formula  symmetry  theory  Pb4Hf2Sb2O13–Pb4Sn2Sb2O13 mixing energy (Imm2 endmembers as reference) [meV atom⁻¹]
Pb4HfSnSb2O13  Cm  DFT-PBEsol  0.569